DFT results

r2SCAN meta-GGA gives NaAuF6 in R-3 a V/N of 14 Å³/atom.